DFT results

Calculations on Ba2EuNbO6 in C2/m with r2SCAN yield a magnetic moment of 0.60 μB per atom. With r2SCAN, we obtain for AlOF (aluminum oxyfluoride) in No. 31 a magnetic moment of 0.00 μB per atom. With PBE, we obtain for ThOSe in P4/nmm a magnetic moment of 0.00 μB per atom. With PBE+U, we obtain for Na₂Mn₂As₃O₁₁ in No. 5 a magnetic moment of 0.50 μB per atom. With PBE, we obtain for Pt₅RhCr₂ in No. 139 a magnetic moment of 0.60 μB per atom. Calculations on CrAgLiF₆ in No. 15 with r²SCAN+U (remark: the magnetic order is undecided) yield a magnetic moment of 0.22 μB per atom. Calculations on LaAsO₃ in No. 62 with PBE yield a magnetic moment of 0.00 μB per atom. With r2SCAN, we obtain for YAgS₂ in No. 166 a magnetic moment of 0.00 μB per atom. With r²SCAN+D4, we obtain for C₅H₅NBrCl in No. 2 a magnetic moment of 0.00 μB per atom. With r2SCAN, we obtain for FeCaAs₂ in No. 11 a magnetic moment of 0.00 μB per atom. Calculations on SnTl₂Te₅ in No. 140 with r²SCAN+rVV10 yield a magnetic moment of 0.00 μB per atom. Calculations on FeO(OH) in Pca21 with r²SCAN+rVV10 yield a magnetic moment of 0.00 μB per atom. Calculations on Tl₄Ni₂Lu₃ in No. 174 with r2SCAN yield a magnetic moment of 0.00 μB per atom. Calculations on TlLaOS2 in P4/nmm with r²SCANh yield a magnetic moment of 0.00 μB per atom. With r2SCAN, we obtain for Cu₂LuBS₄ in No. 121 a magnetic moment of 0.00 μB per atom. Calculations on GaPb₂CsO₆ in No. 12 with r²SCAN+rVV10 yield a magnetic moment of 0.00 μB per atom.